Computed values

Task: estimate the r2SCAN on HSE06 geometries result for Sc_{Hf} in monoclinic HfO₂ [P2₁/c, #14] (charge 0, spin 1/2, about C1 symmetry, nucleus: O with 2 Hf at 2.02 to 2.10 Å and 1 Sc at 2.05 Å, 2.76 Å from the atom with the most spin) (remark: a lower, rearranged state exists).
Answer: C_Q(¹⁷O) 0.90 MHz and atomic spin population (Voronoi partitioning) 0.053 electrons